Calculated properties

When a surface O atom (bonded to H and 2 Zn; accepting an H bond from O; 0.2 Å above the adsorbate-free surface's top heavy atom) beside reacted ZnEt2 (split into C2H5Zn (on O) and C2H5 (on Zn)) on hydroxyl-terminated wurtzite ZnO(0001) with bridging OH at a surface density of 5.6 nm⁻² (adsorbed at an areal density of 0.92/nm²) is calculated with HSE06 ΔSCF on r2SCAN+rVV10 geometries (remark: its lab check passed, but had no case like this; the slab has an unscreened polarization field; the slab's own field lowers the top's lines by roughly 0.2 eV against the substrate's; other products may be lower), the O 1s binding energy (referenced to the vacuum level of the adsorbate-free surface, calibrated to one measured line) is 534.48 eV and the E<sub>B</sub>(O 1s) − E<sub>B</sub>(substrate O 1s) is 1.36 eV.
When gaseous WO(NH2) (name: amidooxotungsten) is calculated with G0W0@ωB97X-D3(BJ)//ωB97X-D3(BJ) (remark: not checked against measurements), the binding energy of occupied level 13 counted down from the HOMO, degenerate levels counted once is 27.7 eV.
We ran HSE06 ΔSCF on r2SCAN+rVV10 geometries on a C atom (in C9H22N3, which has no bond to the surface; bonded to 3 H and N; one of 2 alike) of reacted N,N'-diisopropyl-N'',N''-dimethylguanidine (turned into C9H22N3 (with H from the slab, with no bond to the surface)) on OH-terminated α-cristobalite SiO<sub>2</sub>(101) bearing 4.9 single Si–OH groups per square nanometer (adsorbed at an areal density of 0.61/nm²) (remark: not checked against measurements; other products may be lower) and found that its core-level C 1s binding-energy shift (relative to C bonded to 3 H and N in gaseous Hguan, a mean over 2 such atoms) is 0.58 eV.
We ran r2SCAN ΔSCF on r2SCAN+rVV10 geometries on a Zr atom (bonded to 4 N, and to 2 F of the surface) of intact adsorbed Zr(NMe2)4 on fluorinated monoclinic HfO<sub>2</sub>(-111) surface (18.3 F/nm²) (adsorbed at an areal density of 0.76/nm²) (remark: its lab check passed, but had no case like this; the surface is metastable, as it has a lower form; its calibration, in a metal, may not carry over; a bond of the surface opens; less sure for a transition metal in a compound) and found that its Zr 3d5/2 binding energy (referenced to the vacuum level of the adsorbate-free surface, calibrated to one measured line) is 187.80 eV.
We ran detailed balance with unit sticking on r2SCAN+rVV10//rev-vdW-DF2 on Al(dmap)Cl2 adsorbed on Al/Cu-terminated η2-CuAl(001) (axes b < c < a) (dmap: 1-dimethylamino-2-propoxide) (remark: the same calculation in rev-vdW-DF2 missed its lab check on binding energies) and found that its base-10 logarithm of the desorption rate constant in s⁻¹ at 200 °C is -4.3, its base-10 logarithm of the desorption rate constant in s⁻¹ at 300 °C is -0.4 and its base-10 logarithm of the desorption rate constant in s⁻¹ at 400 °C is 2.3.
We ran HSE06//r2SCAN+rVV10 on the removal of one surface atom as SiCl4(g) on initially clean Si(111)-(2×2) adatom–rest-atom surface after adsorption of 10.4 Cl atoms per nm² (A = 1.53 nm² per surface cell) (remark: not checked against measurements; a rebuilt layer, which a real surface needn't reach; an upper bound) and found that its ΔE<sub>rem</sub> (minimum over sites found, any ligands supplied by the surface) is 0.47 eV.
We ran r2SCAN-D4/SMD//B3LYP-D4 on the NH<sub>3</sub>-promoted hydrolytic scission of the Si–O bond of Si(OH)<sub>2</sub>-O in the cyclic cluster Si(OH)<sub>2</sub>O(SiH<sub>2</sub>O)<sub>2</sub> modelling strained SiO<sub>2</sub>, in water (3 added explicit waters, c(etchant) = 1 mol/L, associative path instead of the lowest path located) (remark: this method missed its lab check) and found that its Gibbs energy of activation at 25 °C taken as the largest increase from the reactants or any preceding minimum is 47.3 kJ/mol.
We ran ωB97M-V/SMD//B3LYP-D4 on the first intermediate in the aqueous cleavage of the Si-N bond of Si(NH2)3-NH2 (a cluster model of silicon nitride) by acid hydrolysis with H3O⁺ (4 further explicit waters, etchant at 1 mol/L, associative path; at this point: adduct) (remark: a structure keeps a stray imaginary mode) and found that its Wiberg bond order between the central Si and the leaving N is 0.83, its net atomic charge of the silicon centre from intrinsic atomic orbitals is 1.72 e, its IAO charge on the leaving N is -1.04 e and its Wiberg index of the Si–O bond just formed is 0.42.
When the reaction cyclo[CCCH2CCHCHCHCH]* → CH2CCHCHCHCHCC* on Al/Cu-terminated θ-CuAl2(101) is calculated with harmonic transition-state theory on r2SCAN+rVV10//rev-vdW-DF2 (remark: the same calculation in rev-vdW-DF2 missed its lab check on barriers), the decadic logarithm of the forward rate coefficient in s⁻¹ at 200 °C is 2.1, the decadic logarithm of the forward rate coefficient in s⁻¹ at 300 °C is 4.3, the decadic logarithm of the forward rate coefficient in s⁻¹ at 400 °C is 5.8 and the log10 of the reverse rate coefficient in s⁻¹ at 300 °C is 4.1.
When the first intermediate in the aqueous cleavage of the Si-N bond of Si(NH2)(OH)2-NHSiH3 (a cluster model of silicon nitride) by HF with HCl (3 further explicit waters, etchant at 1 mol/L, its parts already together, associative path; at this point: adduct) is calculated with B3LYP-D4/C-PCM, the distance between the central Si and the leaving N is 1.723 Å, the Si–F bond distance (new bond) is 1.706 Å and the entering group–reaction centre–leaving group bond angle is 91 °.
When a bilayer of GaSe-type GaInS2 (S-In-Ga-S from the bottom) on GaSe midway between AbbA BaaB and AbbA CbbC stacking (sites lettered from the bottom, anions in capitals, strained to a common lattice) is calculated with optB86b-vdW (remark: not checked against measurements; sensitive to the choice of valence shells), the ΔE relative to AbbA BaaB stacking is 14.14 meV per unit cell and the perpendicular distance between facing atomic planes of neighbouring layers is 3.218 Å.
When a single interstitial Sb atom in a-W<sub>2</sub>C (starting positions at the largest voids, after relaxation, mean over sites) is calculated with RPBE on r2SCAN geometries (remark: the same calculation in r2SCAN missed its lab check; a learned potential made the glass; other atoms move most in some hops; single hops understate the barrier to diffusion), the E<sub>m</sub> of the easiest single hop is 2.24 eV.
We ran r2SCAN-D4//ωB97X-D3(BJ) on the gas-phase ion-pair formation e⁻ + TeMe(NHtBu) → Te(NHtBu)⁺ + CH3⁻ + e⁻ (remark: not checked against measurements; a ground state's spin is unsure) and found that its 0 K thermochemical limit for the reaction is 9.46 eV.
When Os<sub>Ti</sub> in rutile (titanium dioxide) (M<sub>tot</sub> = 2 μ_B at q = +2, M<sub>tot</sub> = 3 μ_B at q = +1) is calculated with HISS (remark: depends on the cell's size; the host also self-traps holes; such values missed their lab check), the classical (Franck-Condon) emission energy for radiative hole capture at charge +1 is 0.53 eV and the vertical optical ionization energy, hole to the valence band, initial charge state +2 is 2.43 eV.
When the O<sub>N</sub>–Sc<sub>Al</sub> center in wurtzite aluminum nitride (charge 0, spin 1/2, about C1 symmetry, nucleus: Sc with 3 N at 2.02 to 2.13 Å and 1 O at 2.14 Å, part of the defect and with the most spin) is calculated with PBEsol on HSE06 geometries, the N↑ − N↓ in the atom's Voronoi cell is 0.323 electrons.
When subsurface S interstitial at the Al-terminated Al<sub>3</sub>Ta(110) surface (S areal density 1.4 nm⁻², energetically preferred site between 2.15 and 5 Å deep) is calculated with RPBE on rescaled rev-vdW-DF2 geometries (remark: the same calculation in rev-vdW-DF2 missed its lab check on pure metals; metastable, as a structure with a displaced host atom lies over 1 eV lower), the sulfur absorption energy from H<sub>2</sub>S gas with release of H<sub>2</sub> gas (positive = endothermic) is 3.95 eV and the energy relative to the adsorbed state S* is 5.48 eV.
We ran rev-vdW-DF2//r2SCAN+rVV10 on the ligand transfer F* + TiCl4 → Cl* + TiFCl3, which hands Cl to a top Al atom (originally bonded to 6 F; already with 1 Cl in place of as many F) on α-AlF3(01-12) at its sixfold site (1.92 nm² cell) (remark: not checked against measurements; the ligand ends on another atom) and found that its reaction energy ΔE = E(separated products) − E(separated reactants) is 0.13 eV.
When the Ca<sub>Y</sub>–F<sub>O</sub> center in cubic yttria (Ia-3) (charge 0, on the Y site with 6 O at 2.28 Å, atom: Ca with 5 O at 2.29 to 2.36 Å and 1 F at 2.43 Å, part of the defect) is calculated with HSE06 ΔSCF on r2SCAN geometries (remark: such values missed their lab check, which had only other elements), the Ca 2p core-level binding energy shift relative to substitutional Ca on the Y site in charge state -1 is 0.52 eV.
When an In atom (bonded to 5 O; 3.60 Å from the defect) at interstitial H (charge -1; as a hydroxyl; nearest metals In at 2.8 Å, In at 2.8 Å, In at 3.0 Å, In at 3.0 Å and In at 3.2 Å) in amorphous indium gallium oxide with an atomic In:Ga ratio of 2:1 is calculated with r2SCAN (remark: such values missed their lab check, which had only other elements; a learned potential made the glass; metals trap two of the electrons, and in HSE06 such forms are almost never as stable as charge +1; includes a lasting rearrangement of the glass), the nuclear quadrupole interaction constant C_Q(¹¹⁵In) is 144 MHz and the quadrupolar asymmetry parameter η<sub>Q</sub> is 0.75.
We ran r2SCAN with HSE06 band edges on B on O's site in MgZnO2 (Pmc21) (an ordered alloy, on the 2a site with 2 Mg + 2 Zn neighbours at a mean 1.98 Å, in the growth that favours it most, with chemical potentials relative to the elements of -2.01 eV for B and -3.28 eV for O) (remark: an unsure finite-size correction; the host itself is unstable; the chemical potentials are unsure; not checked against measurements) and found that its defect formation energy at the valence band maximum (q = +5) is -5.21 eV.
When an ordered monolayer of the carboxylic acid C11H5F17O2 (R-COOH → RCOO* + ½ H2, R = 1H,1H,2H,2H-perfluorodecyl) on pristine Ir(111) (3.14 molecules per square nanometre, with 2 in the computational cell) is calculated with rev-vdW-DF2 (remark: this kind of calculation missed its lab check), the height of the monolayer's topmost atom above that of the uncoated surface, excluding hydrogen atoms is 14.0 Å.
We ran HSE06 on r2SCAN geometries on a Zn atom (with a share of the trapped electrons; neighbours O at 1.88, 2.09 and 2.23 Å; nearest metal Ga at 2.34 Å; 1.87 Å from the defect) at an O vacancy (charge 0; the missing O was bonded to 2 Ga and 1 Zn; nearest metals Ga at 1.4 Å, Zn at 1.9 Å, Ga at 2.0 Å, Ga at 3.3 Å and Ga at 3.4 Å) in amorphous gallium zinc oxide with an atomic Ga:Zn ratio of 1:1 (remark: such values missed their lab check; a learned potential made the glass) and found that its ⁶⁷Zn quadrupolar coupling constant C_Q is -35.0 MHz and its quadrupolar asymmetry parameter η<sub>Q</sub> is 0.62.
We ran PBEsol on HSE06 geometries on the Mg<sub>Hf</sub>–v<sub>O</sub> center in ordered Hf<sub>0.5</sub>Zr<sub>0.5</sub>O<sub>2</sub> (Pc) (polar orthorhombic phase, Hf and Zr in alternate (001) planes, charge -1, spin 1/2, on the O site with 2 Hf and 1 Zr at a mean 2.11 Å, about C1 symmetry, nucleus: Zr with 7 O at 2.04 to 2.28 Å, 3.54 Å from the atom with the most spin) (remark: the isotropic part is numerically unsure by about 3 MHz; the isotropic part lacks core polarization) and found that its ⁹¹Zr isotropic hyperfine coupling constant is -13.9 MHz.
We ran r2SCAN on B on Ga's site next to interstitial H in zinc-blende GaAs (F-43m) (charge -1, C3v symmetry, local vibrational mode: the 4th highest of 4) and found that its mode frequency (harmonic) is 383 cm⁻¹, its harmonic frequency with the defect's H replaced by D is 370 cm⁻¹ and its harmonic vibrational frequency with the defect's ¹¹B replaced by ¹⁰B is 398 cm⁻¹.